First-principles data

Calculations on SrSeO4 in I41/a (-1.5% biaxial strain in the (001) plane) with DFT-r2SCAN yield a ΔE vs. the undeformed cell of 3.064 meV per atom and a mean in-plane stress (negative in compression) of -2.408 GPa.